Computed values

KPdS$_{6}$Br in P312 by r²SCAN (remark: doubtful: it relaxed to a cell whose proportions differ from the given one's by over 8%) -> DOS within ~0.2 eV of E$_{F}$ 1.042 states/eV per atom
CuSn$_{2}$ in Fm$\bar{3}$m by OFR2 (remark: doubtful) -> DOS within ~0.2 eV of E$_{F}$ 0.469 states/eV per atom, average Fermi velocity 10.96 10⁵ m/s
CaYTiPt$_{2}$ in I$\bar{4}$m2, on the lattice of CaScTiPt2 by SCAN+rVV10 -> DOS within ~0.2 eV of E$_{F}$ 0.714 states/eV per atom
TiNi$_{2}$ in Cmcm, -1% uniaxial strain along [010] by LDA (remark: doubtful: the average over energy may be far from the value at the Fermi level itself, and can even change the other way) -> DOS within ~0.2 eV of E$_{F}$ 0.897 states/eV per atom
Pt$_{3}$In in Cmmm by HSE06 -> DOS within ~0.2 eV of E$_{F}$ 0.351 states/eV per atom, average Fermi velocity 6.131 10⁵ m/s
HfZrCoNi in Amm2 by r²SCAN-L -> DOS within ~0.2 eV of E$_{F}$ 0.826 states/eV per atom, average Fermi velocity 2.892 10⁵ m/s
CaRhNiSi$_{2}$ in I$\bar{4}$m2, +2.4% uniaxial strain along [110] by AM05 -> DOS within ~0.2 eV of E$_{F}$ 0.578 states/eV per atom, energy relative to the unstrained structure 3.498 meV per atom, applied uniaxial stress (σ > 0 for tension) 2.805 GPa
CuYSn in P63mc by LDA -> DOS within ~0.2 eV of E$_{F}$ 0.164 states/eV per atom